- FeNi$_5$ in Cmmm, orthorhombic: r²SCAN+rVV10 N(E) within ~0.2 eV of E$_F$ 0.681 states/eV per atom, spin polarisation near the Fermi level -55.82 %, maximum local spin moment 3.150 μB